When the H<sub>i</sub>-La<sub>Ca</sub> associate in CaF<sub>2</sub> [Fm-3m, #225] (defect charge of 0) is calculated with r2SCAN, the F Bader charge averaged over 4 atoms located 2.1 Å from the center of the defect is -0.83 e, the Ca Bader charge averaged over 2 atoms located 3.0 Å from the center of the defect is 1.69 e, the F Bader charge averaged over 4 atoms located 3.3 Å from the center of the defect is -0.84 e, the F Bader charge averaged over 3 atoms located 3.4 Å from the center of the defect is -0.84 e and the Bader charge on a single F atom at 3.5 Å from the defect centre is -0.85 e.

We ran r2SCAN on the Sc<sub>Si</sub>-F<sub>C</sub> associate in 4H-SiC [P6<sub>3</sub>mc, #186] (4H polytype, charge 0, on the C site with 4 Si at 1.89 Å and the Si site with 4 C at 1.89 to 1.90 Å, atom: F with 1 Si at 1.64 Å and 1 Sc at 2.01 Å, part of the defect) and found that its net Bader charge on F in the ground state is -0.91 e.